When a neutral In vacancy (site 3 of 8) in In8Te3Se4S [P3m1] (48-atom cell) is calculated with DFT (LDA) (remark: doubtful), the net spin moment of the cell is 0.403 μB and the largest spin moment on one atom is 0.049 μB.
We ran DFT-PBEsol on As substituting for O (3-fold site) in YSeO3F [P21/m] (8.33% As) and found that its net spin moment of the cell is 1 μB and its largest spin moment on one atom is 0.396 μB.
We ran DFT-PBEsol on iridium on the silicon site (site 3 of 4) in 8H-silicon carbide [P6_3mc] (12.5% Ir-doped) (remark: doubtful) and found that its net spin moment of the cell is 0.098 μB and its largest spin moment on one atom is 0.077 μB.
When Mg substituting for Ge in GeS2 [I-42d] (1 in 10) is calculated with DFT (r2SCAN), the net spin moment of the cell is 2 μB and the largest spin moment on one atom is 0.229 μB.
When silver on the beryllium site in Be1 Hg1 S2 [I-42d] (1 out of 8) is calculated with DFT-PBEsol (remark: doubtful), the net spin moment of the cell is 0.302 μB and the largest spin moment on one atom is 0.052 μB.
When a neutral missing rhenium atom in Co1 O6 Re1 Sr2 [P2_1/c] (supercell size: 40 atoms) is calculated with DFT-PBEsol (remark: not the ground state; doubtful: the moment doesn't fit the electron count, so bands are partly filled on this k-mesh), the net spin moment of the cell is 7.178 μB and the largest spin moment on one atom is 1.715 μB.
When germanium on the aluminum site (site 1 of 2) in Al1 N2 Sc1 [P3m1] (1 out of 8) is calculated with DFT (r2SCAN) (remark: doubtful: the moment doesn't fit the electron count, so bands are partly filled on this k-mesh), the net spin moment of the cell is 0.500 μB and the largest spin moment on one atom is 0.066 μB.
We ran DFT (r2SCAN) on the neutral hydrogen interstitial in O3 Pt1 Sr1 [Cmcm] (supercell size: 30 atoms) and found that its net spin moment of the cell is 1 μB and its largest spin moment on one atom is 0.285 μB.
When a neutral missing fluorine atom in BaSiF6 (barium hexafluorosilicate) [Fm-3m] (supercell size: 32 atoms) is calculated with r2SCAN+D3(BJ), the net spin moment of the cell is 1 μB and the largest spin moment on one atom is 0.115 μB.
We ran DFT (r2SCAN) on Hf substituting for Sr in BaSr2O [Fd-3m] (1 in 16) (remark: doubtful) and found that its net spin moment of the cell is 0.250 μB and its largest spin moment on one atom is 0.543 μB.
We ran DFT-PBEsol on a neutral As vacancy in Fr2GeAs2 [C2/c] (30-atom cell) and found that its net spin moment of the cell is 1 μB and its largest spin moment on one atom is 0.127 μB.
When a neutral F interstitial in Cu2GaAlO4 [Pmma] (32-atom cell) is calculated with optB88-vdW, the net spin moment of the cell is 0.999 μB and the largest spin moment on one atom is 0.286 μB.
We ran DFT (r2SCAN) on phosphorus on the sulfur site (site 3 of 3) in S5 Te1 Zn6 [R3] (1 out of 20) (remark: doubtful) and found that its net spin moment of the cell is 0.500 μB and its largest spin moment on one atom is 0.102 μB.
When a neutral missing hydrogen atom in H1 S2 Sb1 [P-1] (supercell size: 32 atoms) is calculated with r2SCAN+rVV10, the net spin moment of the cell is 1 μB and the largest spin moment on one atom is 0.159 μB.
We ran hybrid DFT (HSE06) on a neutral missing barium atom in Ba2 La1 Nb1 O6 [P2_1/c] (supercell size: 40 atoms) (remark: doubtful) and found that its net spin moment of the cell is 2 μB.
We ran DFT (r2SCAN) on Na substituting for Sr in scheelite-type SrMoO4 [I41/a] (1 in 8) and found that its net spin moment of the cell is 0.995 μB and its largest spin moment on one atom is 0.065 μB.